First-principles data

1. TiMnCoGa [F-43m, #216], neutral antisite Ga on the Ti sublattice (GaTi), 32-atom supercell, elemental reference states: GGA-PBEsol defect formation energy 0.65 eV
2. Cd₂SeTe [I-42d, #122]: N12-SX calculated band gap 1.41 eV